Calculations on Li2CoO3 (No. 15) with r²SCAN+U yield a maximum on-site magnetic moment of 0.95 μ_B, a spontaneous magnetization of 0.00 T and an energy gain of the FM state over the most stable alternative spin configuration of -6 meV per magnetic atom. Calculations on Ca3B2N3 (No. 65) with r2SCAN yield a maximum on-site magnetic moment of 0.27 μ_B, a spontaneous magnetization of 0.00 T, an absolute value of the spin polarization at E_F of 0.0 % and an energy gain of the FM state over the most stable alternative spin configuration of -10 meV per magnetic atom.